Calculated properties

| compound | symmetry | case | theory | remark | quadrupolar coupling constant of ⁹¹Zr [MHz] |
|---|---|---|---|---|---|
| monoclinic zirconium(IV) oxide | #14 | (F(O) + F(i)) complex, charge -1, spin 1/2, on the O site with 3 Zr at a mean 2.09 Å, about C1 symmetry, nucleus: Zr with 7 O at 2.05 to 2.21 Å, 4.08 Å from the atom with the most spin | r2SCAN on HSE06 geometries | not checked against measurements | -22.9 |